DFT results

Within r²SCAN, the (100) facet of tetragonal BaPt₂Zn₂ [I4/mmm, No. 139] (6.5 Å film) (remark: doubtful) is found to have a DOS within ~0.2 eV of E_F of 0.290 states/eV per atom.
A neutral Bi vacancy in Mg3Rh3Bi [R-3m] (28-atom cell) was studied in r²SCAN, where its average outward displacement of the defect's nearest neighbors equals 0.037 Å and its maximum atomic displacement in the host lattice equals 0.190 Å.
Within PBEsol, the (010) facet of orthorhombic Sr₃Mg₂Au₃Sn [Amm2, No. 38] (13.5 Å film) is found to have a vacuum work function of 2.83 eV.
Within HSE06+D3(BJ), a sheet of W2Mo3S2Se8 [Cm] (2 layers) (remark: doubtful) is found to have an IP of 5.53 eV.
Within r²SCAN, a neutral Cl self-interstitial in trigonal Cs₂ThCl₆ [P3̄m1, No. 164] (27-atom cell) is found to have a maximum atomic displacement in the host lattice of 0.452 Å.
The (110) facet of cubic LaAgZn₂ [Fm3̄m, No. 225] (9.7 Å film) was studied in HSE06, where its calculated band-gap energy equals 0.00 eV.
Within PBEsol, the (112̄0) facet of trigonal Hf₂CN₄ [P3̄m1, No. 164] (5.3 Å film) is found to have an IP of 4.85 eV.
Within vdW-DF-C09, Sb substituting for Sn in SnGe3 [I-42d] (1 in 8) (remark: doubtful: it includes the strain energy of another functional's geometry) is found to have a substitution energy of 0.54 eV.